Formula  Space group  Case  experimental value  Method  Remark  Result
TiRhNi2  No. 139  at the lattice parameters of TiRhCu2  -  DFT-r2SCAN  -  lowest optical phonon at the zone centre (negative if imaginary) 133.1 cm⁻¹
Al2NP  No. 156  -  -  DFT-PBEsol  -  bulk modulus 117 GPa
Zn3S2Te  No. 119  -1.5% [001] uniaxial strain  -  DD-RSH-CAM  -  computed band gap 2.5 eV
InGaI6  C2  on the lattice of InGaAt6  -  r2SCAN+D3(BJ)  -  computed smallest direct gap 1.796 eV
ordered Mo0.5W0.5Rh3  No. 187  -  -  DFT-PBEsol  -  density of states within about 0.4 eV of the Fermi level 0.746 states/eV per atom; shear modulus (Hill average) 155.5 GPa; Young's modulus (Hill average) 400.3 GPa; highest zone-centre vibration of the computed cell 250.1 cm⁻¹; energy of mixing from WRh3 and MoRh3 in the P63/mmc structure -0.480 meV/atom; Poisson's ratio (Hill average) 0.287
Zr2Pt2GaP  No. 122  -  -  DFT-PBEsol  -  elastic Debye temperature 298.7 K
PbIrF6  No. 148  -  -  DFT-PBEsol  -  elastic constant C13 12.14 GPa; elastic constant C33 33.26 GPa; elastic constant C44 18.47 GPa; largest spin moment on one atom 0.542 μB; Poisson's ratio (Hill average) 0.224; longitudinal speed of sound in a polycrystal 1.878 km/s
TaW5  No. 65  -3.6% [001] uniaxial strain  -  r2SCAN+D3(BJ)  -  volume 16 Å³ per atom
NbCuNi6  No. 65  -  -  PET-OMAD-S (machine-learned potential)  -  volume 11 Å³ per atom
Ag2ZnSe4  I41/a  on the lattice of Ag2CdSe4  -  DFT-HSE06  -  computed band gap 0.0 eV
YPd6Al  No. 123  -  -  AM05  -  energy of formation -0.7 eV per atom
SrZrO3  Pnma  +1% biaxial strain in the (001) plane  unstrained SrZrO3 (Pnma): static permittivity = 30 (ceramic, at 7 GHz)  DFT-r2SCAN  -  static permittivity 39
Cu3Ir4Ga2  No. 164  -  -  DFT-r2SCAN  -  lowest optical phonon at the zone centre (negative if imaginary) 76.12 cm⁻¹
KMgCdInSe2S2  No. 5  -  -  DFT-PBEsol  -  highest zone-centre vibration of the computed cell 320.5 cm⁻¹; energy of mixing from KCd2InSe2S2 and KMg2InSe2S2 in the Fmm2 structure 1.877 meV/atom
K (potassium)  No. 229  under biaxial strain of -1% in the (001) plane  -  DFT-PBEsol  -  resistivity times mean free path, ρλ (in the basal plane) 21.72 10⁻¹⁶ Ω m²; resistivity times mean free path, ρλ (along c) 21.82 10⁻¹⁶ Ω m²; energy relative to the unstrained cell 0.175 meV/atom; mean in-plane stress, positive in tension -0.029 GPa
In2AlBP4  No. 121  -  -  r2SCAN+D3(BJ)  -  static permittivity 12
Rh4Fe  I4/m  -  -  DFT-HSE06  not the ground state  energy of formation -0.2 eV per atom
monoclinic HfO2  P21/c  -1.2% uniaxial strain along [100]  -  DFT-PBEsol  -  energy relative to the unstrained cell 1.271 meV/atom; uniaxial stress, positive in tension -2.744 GPa
WNbO4  No. 44  -  -  DFT-PBEsol  -  volume 17 Å³ per atom
CaSiF6  Fm-3m  -  -  DFT-HSE06  -  computed band gap 9.7 eV
BaSn2Te3  P-3m1  -  -  PBEsol on HSE06 bands with spin–orbit coupling  -  electron mobility at 300 K (mean over directions) 170.0 cm²/(V s); electron mobility at 300 K (in the basal plane) 223.4 cm²/(V s); electron mobility at 300 K (along c) 63.24 cm²/(V s); hole mobility at 300 K (mean over directions) 135.6 cm²/(V s); hole mobility at 300 K (in the basal plane) 170.8 cm²/(V s); hole mobility at 300 K (along c) 65.17 cm²/(V s)
NbTa2Mo6  No. 162  -  -  DFT-HSE06  -  volume 16 Å³ per atom
LaCa4Mg  No. 123  -  -  DFT-r2SCAN  -  volume 39 Å³ per atom
Ir5Cu  No. 123  -  -  DFT (LDA)  -  density of states within about 0.2 eV of the Fermi level 0.893 states/eV per atom
SnCSi  P-3m1  -  -  r2SCAN+SOC  -  computed band gap 0.0 eV
K2MoF5  No. 123  -  -  WC  not the ground state  net moment 0.4 μB per atom
BaMoSe4  No. 88  -  -  DFT-r2SCAN  -  density 4.679 g/cm³; mean distance to the nearest neighbour 2.490 Å; lattice constant a 6.741 Å; lattice constant c 17.16 Å; mean distance from the Ba site to its 8 nearest neighbours 3.410 Å
CsK2PO4  No. 121  pressurized to 5 GPa  -  DFT-r2SCAN  -  computed band gap 5.1 eV
Ga2MoWO8F2  P-4m2  -  -  DSH  -  computed smallest direct gap 6.781 eV
K4InI3Br2  C2/m  +3% uniaxial strain along [010], other dimensions held  -  DFT-r2SCAN  without LO-TO splitting  top optical phonon 124 cm⁻¹
LuGaSe2  No. 166  -  -  r2SCAN50  -  computed band gap 3.2 eV
Ti5Al2  No. 12  pressurized to 12 GPa  -  DFT-HSE06  -  lowest optical phonon at the zone centre (negative if imaginary) 183.4 cm⁻¹